According to PBEsol+U, an isolated sheet of CdSn₃O₄ has a hole conductivity effective mass (directional harmonic mean) of 3.915 m_e.